First-principles data

CuGaGe in F-43m by DFT-r2SCAN => λ 0.590, mean free path of electrons at 300 K 9.297 nm
hexagonal hafnium diboride by DFT-r2SCAN => product of resistivity and electron mean free path along the c direction 23.61 10⁻¹⁶ Ω m²
BaCdH2O2F2 in #6 by mTASK => calculated direct band gap 5.964 eV
Sc3CoAl3Ga2 in #189 by r²SCAN+rVV10 => density of states within about 0.2 eV of the Fermi energy 0.370 states/eV per atom
TiNH in F-43m by PET-OMAD-S (machine-learned potential) => atomic volume 8.2 A^3/atom
ZnTiO3 (zinc metatitanate) in #36, under uniaxial strain of +3% in the [010] direction, other dimensions fixed by DFT-PBEsol => calculated band gap E_g 2.43 eV [measured: unstrained ZnTiO3 (R-3): band gap 3.1 eV]
CdSiP2 (cadmium silicon diphosphide) in #33, keeping the ZnSiP2 lattice by TASK => calculated band gap E_g 2.53 eV [measured: CdSiP2 (chalcopyrite, I-42d): band gap 2.21 eV (300 K, pseudodirect, undoped)]
ordered Cd0.25Hg0.75Te in #121 by DFT-r2SCAN => unit-cell edge length a 6.569 Å, unit cell dimension c 13.14 Å, ρ_calc 7.173 g/cm3, average nearest-neighbor distance ⟨d_NN⟩ 2.842 Å, smallest first-neighbour distance of tellurium 2.840 Å, largest Te–ligand distance in the first coordination shell 2.846 Å
SrCO3 (strontium carbonate) in #11 by DFT-PBEsol => static dielectric constant ε_0 8.1 [measured: SrCO3 (phase not stated): static permittivity 8.85 (291 K, at 0.2 MHz)]
Cu2Ga2Al in #164 by DFT-r2SCAN => formation enthalpy -0.08 eV/atom
beta-trisilicon tetranitride, +3.38% shear, axes [0001] and [11-20] by N12-SX => calculated direct band gap 6.313 eV, strain-induced change in total energy 4.079 meV atom⁻¹, stress in shear 3.766 GPa [measured: unstrained Si3N4 (γ, spinel, Fd-3m): band gap 5.05 eV]
TaV7W2Cr2 in #107 by rVV10 => density of states within about 0.4 eV of the Fermi energy 1.184 states/eV per atom